DFT results

When rock-salt MgO with 6 Be for Mg in 16 formula units (lowest arrangement found, stress-free, space group P1, pseudocubic axes a ≤ b ≤ c) is calculated with LDA (remark: not checked against measurements; the rock-salt cell is probably only metastable; the rock-salt cell is far from its ideal form; includes local shifts around the defects), the site-averaged Mg polar displacement δc is 0.110 Å and the ionic contribution to the polarization based on formal charges is 31.7 μC cm⁻².